Computed values

MgZn3Se4 (P-43m), interstitial Al, an ordered alloy
functional: r2SCAN
Q_Bader(Al), q = +3: 2.28 e